* Ce₂TiN₃ [No. 71]: DFT (PBE) calculated density 7.11 g/cm^3, E_coh 6.42 eV/atom, DOS(EF) 1.09 per eV per atom
* RbAgO2 [Cmcm]: DFT (PBE) calculated density 4.14 g/cm^3, E_coh 3.07 eV/atom